Simulation summary

With r²SCAN+rVV10, we obtain for Sc(HCO2)3 (R-3c) an O quadrupolar coupling constant CQ (absolute value) of 7.79 MHz and a highest zero-field quadrupole resonance frequency of the O nuclei of 2.20 MHz. Calculations on strontium chromium carbide (SrCrC) (P4/nmm, tetragonal) with r²SCAN+rVV10 yield a Cr quadrupolar coupling constant CQ (absolute value) of 32.6 MHz, a highest zero-field quadrupole resonance frequency of the Cr nuclei of 16.3 MHz, a Vzz(C) of 2.11 ×10²¹ V/m² and a ηQ(C) of 0.00. Calculations on the Mo-Ni-Ru compound MoNiRu2 (P4/mmm, tetragonal) with r²SCAN yield a Ni quadrupolar coupling constant CQ (absolute value) of 1.00 MHz, a highest zero-field quadrupole resonance frequency of the Ni nuclei of 0.501 MHz, a Vzz(Ru) of 3.96 ×10²¹ V/m², a ηQ(Ru) of 0.03, a Ru quadrupolar coupling constant CQ (absolute value) of 44.1 MHz and a highest zero-field quadrupole resonance frequency of the Ru nuclei of 13.2 MHz. Calculations on Pt4Sr2Ge3As (P-4m2, tetragonal) with r²SCAN yield an As quadrupolar coupling constant CQ (absolute value) of 66.3 MHz and a highest zero-field quadrupole resonance frequency of the As nuclei of 33.2 MHz. Calculations on the V-Pd-Bi compound VPd6Bi (P4/mmm, tetragonal) with r²SCAN yield a Bi quadrupolar coupling constant CQ (absolute value) of 50.2 MHz and a highest zero-field quadrupole resonance frequency of the Bi nuclei of 8.37 MHz. Calculations on cesium sodium cerium sulfide (Cs2Na2CeS4) (C2/m, monoclinic) with r²SCAN+rVV10 yield a Na quadrupolar coupling constant CQ (absolute value) of 1.33 MHz, a highest zero-field quadrupole resonance frequency of the Na nuclei of 0.670 MHz, a Vzz(Ce) of 11.3 ×10²¹ V/m² and a ηQ(Ce) of 0.09. With r²SCAN, we obtain for HfTiFe2Rh2Al2 (P-4m2) a Ti quadrupolar coupling constant CQ (absolute value) of 0.044 MHz, a highest zero-field quadrupole resonance frequency of the Ti nuclei of 0.009 MHz, a Vzz(Fe) of -0.29 ×10²¹ V/m², a ηQ(Fe) of 0.77, a Vzz(Rh) of -0.35 ×10²¹ V/m² and a ηQ(Rh) of 0.59. With r²SCAN+rVV10, we obtain for C4H7BrINS2 (Cc, monoclinic) an I quadrupolar coupling constant CQ (absolute value) of 2500 MHz, a highest zero-field quadrupole resonance frequency of the I nuclei of 750 MHz, a Vzz(Br) of 40.8 ×10²¹ V/m², a ηQ(Br) of 0.07, a Br quadrupolar coupling constant CQ (absolute value) of 305 MHz and a highest zero-field quadrupole resonance frequency of the Br nuclei of 153 MHz. With r²SCAN, we obtain for Rb4IO6 (R-3c, rhombohedral) an O quadrupolar coupling constant CQ (absolute value) of 7.55 MHz and a highest zero-field quadrupole resonance frequency of the O nuclei of 2.09 MHz. Calculations on Ba2Au4Ge3Bi (P-4m2) with r²SCAN yield a Bi quadrupolar coupling constant CQ (absolute value) of 366 MHz and a highest zero-field quadrupole resonance frequency of the Bi nuclei of 61.0 MHz. With r²SCAN, we obtain for BiSF (P6_3mc, hexagonal) a S quadrupolar coupling constant CQ (absolute value) of 3.52 MHz, a highest zero-field quadrupole resonance frequency of the S nuclei of 1.76 MHz, a Vzz(F) of -4.68 ×10²¹ V/m² and a ηQ(F) of 0.00. With r²SCAN, we obtain for Ti6Sb2S (P-62m, hexagonal) a S quadrupolar coupling constant CQ (absolute value) of 3.25 MHz and a highest zero-field quadrupole resonance frequency of the S nuclei of 1.62 MHz. With r²SCAN, we obtain for lanthanum gallium germanide (La4GaGe2) (I-42d, tetragonal) a Ga quadrupolar coupling constant CQ (absolute value) of 3.07 MHz, a highest zero-field quadrupole resonance frequency of the Ga nuclei of 1.53 MHz, a Vzz(Ge) of -3.12 ×10²¹ V/m², a ηQ(Ge) of 0.63, a Ge quadrupolar coupling constant CQ (absolute value) of 14.8 MHz and a highest zero-field quadrupole resonance frequency of the Ge nuclei of 2.38 MHz. Calculations on CaLa2CoO6 (P21/c) with r²SCAN+U yield a La quadrupolar coupling constant CQ (absolute value) of 58.7 MHz, a highest zero-field quadrupole resonance frequency of the La nuclei of 12.5 MHz, a Vzz(Co) of 14.5 ×10²¹ V/m², a ηQ(Co) of 0.22, a Co quadrupolar coupling constant CQ (absolute value) of 148 MHz and a highest zero-field quadrupole resonance frequency of the Co nuclei of 31.5 MHz. Calculations on RbUOSe2 (P21/m) with r²SCAN+rVV10 yield an O quadrupolar coupling constant CQ (absolute value) of 0.666 MHz and a highest zero-field quadrupole resonance frequency of the O nuclei of 0.199 MHz. Calculations on strontium gallium uranium oxide (Sr2GaUO6) (P2_1/c, monoclinic) with r²SCAN+U yield a Ga quadrupolar coupling constant CQ (absolute value) of 1.07 MHz and a highest zero-field quadrupole resonance frequency of the Ga nuclei of 0.574 MHz.